Calculated properties

According to Boltzmann equation in PET-MAD, on a structure that the potential relaxed and DFT didn't, monoclinic TlPbCuSiO$_{4}$ (space group P2$_{1}$/c) (temperature: 300) has a free path beyond which half of the heat is carried at 300 K by the Boltzmann equation in a learned potential of 5.4 nm, a lattice thermal conductivity along a at 300 K by the Boltzmann equation in a learned potential of 0.59 W/(m K), a lattice thermal conductivity along b at 300 K by the Boltzmann equation in a learned potential of 0.53 W/(m K) and a lattice thermal conductivity along c at 300 K by the Boltzmann equation in a learned potential of 0.40 W/(m K).

At the Boltzmann equation in PET-OMat, on a structure that the potential relaxed and DFT didn't level, CuMoO2 (space group R-3m) (temperature: 300) shows a free path beyond which half of the heat is carried at 300 K by the Boltzmann equation in a learned potential of 77.6 nm, a lattice thermal conductivity along a at 300 K by the Boltzmann equation in a learned potential of 20.74 W/(m K), a lattice thermal conductivity along b at 300 K by the Boltzmann equation in a learned potential of 20.74 W/(m K) and a lattice thermal conductivity along c at 300 K by the Boltzmann equation in a learned potential of 24.57 W/(m K).